First-principles data

the yttrium nitride YN (#194) was studied in GGA-PBEsol, where its bulk modulus equals 139 GPa.

Within r2SCAN meta-GGA, AuCu3-type ScIn3 (Pm-3m) is found to have a bulk modulus of 64 GPa.

Ge₂HfO₈Zr (#82) was studied in SevenNet-l3i5+D3(BJ) (machine-learned potential), where its bulk modulus equals 220 GPa.

BAl3Sb4 (P-4m2) was studied in DFT-LDA, where its bulk modulus equals 64 GPa.